DFT results

formula & system & theory & transition-state interatomic distance of the O–Sn bond made in the reaction [angstrom] & transition-state interatomic distance of the H–Ge bond made in the reaction [angstrom] & R(O-H) in the transition-state geometry, bond broken [angstrom] & lower bound on the size of the imaginary frequency along the reaction coordinate at the TS [1/cm] \\
\hline
otherwise H-covered Ge(001)-2×1 & reaction H2O(g) → OH* + H* (dissociative adsorption; OH goes to the Sn atom and H to the Ge atom) at the two atoms of one dimer (bare Ge and bare Sn), 2.56 nm² cell & r2SCAN+rVV10 & 2.14 & 1.75 & 1.43 & 1149 \\